r2SCAN+U predicts that FeSnRuO6 [P42nm] has an electrons per atom (filled shells, Ru 4d) of 5.5, a band centre from the Fermi level (filled shells, Ru 4d) of -4.45 eV, an electrons per atom (filled shells, O 2p) of 5.0 and a band centre from the Fermi level (filled shells, O 2p) of -3.41 eV. r2SCAN+rVV10 predicts that Cs4As3 [#63] has an electrons per atom (filled shells, Cs 5p) of 5.9, a band centre from the valence band top (filled shells, Cs 5p) of -9.84 eV, an electrons per atom (filled shells, As 4s) of 1.7, a band centre from the valence band top (filled shells, As 4s) of -9.91 eV, an electrons per atom (filled shells, As 4p) of 4.1 and a band centre from the valence band top (filled shells, As 4p) of -1.75 eV. r2SCAN predicts that Sc4BiP2 [Cmcm] has a colour CIELAB (L*) of 70, a colour CIELAB (a*) of -3, a colour CIELAB (b*) of 0.00 and a colour CIELAB (C*) of 3. r2SCAN+rVV10 predicts that C5HF4N [#62] has an electron mass (along b) of 2.1 m_e, an electron mass (along a) of 2.5 m_e and an electron mass (along c) of 5.7 m_e. r2SCAN predicts that HoAu2In [Fm-3m] has a states at Fermi level with spin-orbit coupling of 0.37 per eV per atom. r2SCAN+rVV10 gives Y4SiTeSe2 [#10] a mean Bader basin volume (Y) of 16.3 Å³, a mean Bader basin volume (Si) of 34.5 Å³, a mean Bader basin volume (Te) of 38.1 Å³ and a mean Bader basin volume (Se) of 32.9 Å³. HSE06 predicts that La6TcBr10 [#2] has a calculated band gap of 0.9 eV. r2SCAN gives ZrPdZn2 [#216] a states at the Fermi level of 0.37 per eV per atom.